Simulation summary

When AlBe₂CN [R3m] is calculated with r2SCAN+rVV10, the V/N is 8.5 Å³ per atom.
When Os2MnGe [Fm-3m] is calculated with r2SCAN, the net magnetization is 0.00 Bohr magnetons per atom.